1. orthorhombic dicadmium stannate: DD-r2SCANH computed band gap 2.83 eV
2. Y3ScAg2 (P4/mmm), (110) facet, slab thickness = 10.0 Å: HSE06 hybrid DFT computed band gap 0.00 eV
3. ScFeSi (P4/nmm), (100) facet, slab thickness = 5.8 Å: r2SCAN meta-GGA computed band gap 0.00 eV
4. Pt3Au2Cu4 (C2/m): HSE06 hybrid DFT computed band gap 0.00 eV
5. Sn3S4Te2 (C2/m): HSE06+D3(BJ) computed band gap 0.00 eV
6. GdCuO2, (11-20)-cut slab, film thickness ~7 Å, plane indexed on the ordered lattice, Co replacing the outermost Gd atoms: HSE06 hybrid DFT computed band gap 1.94 eV
7. WMo4Si3 (I4/mcm), (101) facet, slab thickness = 8.7 Å: HSE06 hybrid DFT computed band gap 0.00 eV
8. Mo6Ag (Fmmm), (100) facet, slab thickness = 7.8 Å: optPBE-vdW computed band gap 0.00 eV
9. CaYRh2 (P4/mmm), (110) facet, slab thickness = 4.8 Å: r2SCAN meta-GGA computed band gap 0.00 eV
10. BaWN3 (C2/m), (010) facet, slab thickness = 3.9 Å: TASK computed band gap 1.46 eV
11. MgCrO3 (R-3), (0001) facet, slab thickness = 9.1 Å: GGA-PBEsol computed band gap 0.00 eV
12. chalcopyrite silver aluminium diselenide (I-42d): HSE06 hybrid DFT computed band gap 2.32 eV; vs measured: band gap 2.55 eV (chalcopyrite)